DFT results

[rev-vdW-DF2] HCOOH on the TMM-covered Ru(10-15) surface (2.2 TMM nm⁻²), 1.35 nm² cell, tmm: trimethylenemethane (remark: the layer rearranges into a lower form than its reference; an adsorbed state may be short-lived; the search may have missed a lower arrangement of the layer): minimum adsorbate–surface O–Ru distance = 2.01 angstrom, minimum adsorbate–surface C–Ru distance = 2.11 angstrom, max. O-C bond length (adsorbate) = 1.44 angstrom, C–H bond length in the adsorbate = 1.10 angstrom, O–H bond length in the adsorbate = 0.99 angstrom
[rev-vdW-DF2] O3 on clean RuO2(110), molecular adsorption, coverage 0.85 nm⁻² (remark: at best metastable, as a reacted form is lower in r2SCAN+rVV10): shortest O-Ru bond length between adsorbate and surface = 1.94 angstrom